Q: What does SCAN give for CsGaOSe (Pmm2) (at 1.5 GPa)?
A: The average volume per atom is 24.6 Å³/atom.

Q: What does GFN1-xTB (tight binding) give for CuAu-ordered InGaP2 (P-4m2)?
A: The average volume per atom is 24.1 Å³/atom.

Task: estimate the PBEsol result for VWSi4 (C2/m).
Answer: average volume per atom 13.0 Å³/atom

Task: estimate the r2SCAN result for CuTiS2 (P-3m1).
Answer: average volume per atom 15.2 Å³/atom